Computed values

## Cs2TlInCl6 in Fm-3m
r²SCAN+rVV10 results
magnetization M: 0.00 Bohr magnetons per atom

## HfTa2Co2Si3 in Cmcm
GGA-PBE results
magnetization M: 0.00 Bohr magnetons per atom